PBEsol gives Al4Sb3As (R-3m) (at 6 GPa) a volume of 20.2 Å³ per atom.

PET-OMat-S (machine-learned potential) gives Al₆Co₄NbTa (I4/mmm) a lowest optical phonon at the zone centre (negative if imaginary) of 118.2 cm⁻¹.

PET-OMat-S (machine-learned potential) gives AlB₅P₅As (Pm) (-1% uniaxial strain parallel to [010]) (remark: without LO-TO splitting) a highest zone-center phonon of 748 cm⁻¹.

HSE06 gives ZnCd₂Ca₂Te₅ (R3m) a theoretical band gap of 1.81 eV.